Simulation summary

scheelite ZrGeO4 / the Bethe-Salpeter equation (on r2SCAN's bands) / binding energy of the lowest singlet exciton by the Bethe-Salpeter equation 0.701 eV / height of the lowest singlet exciton above the lowest triplet 91.2 meV / best-polarised oscillator strength of the first bright exciton 2.5 per nm³ / total oscillator strength of the first bright exciton 1.693 per nm³ / separation of the lowest singlet from the first that isn't dark 0.000 meV / height of the first bright exciton above the lowest singlet 0.000 meV
SrW2O6 in C2/m / DFT (r2SCAN) / lattice thermal conductivity along a at 300 K by the Boltzmann equation in r2SCAN 7.57 W/(m K) / lattice thermal conductivity along b at 300 K by the Boltzmann equation in r2SCAN 7.35 W/(m K) / lattice thermal conductivity along c at 300 K by the Boltzmann equation in r2SCAN 3.77 W/(m K) / free path beyond which half of the heat is carried at 300 K by the Boltzmann equation in r2SCAN 23.1 nm / mean lattice thermal conductivity with one isotope of each element at 300 K by the Boltzmann equation in r2SCAN 6.25 W/(m K) / share of the heat-carrying phonons' scattering that is by four-phonon collisions at 300 K by the Boltzmann equation in r2SCAN 4.8 %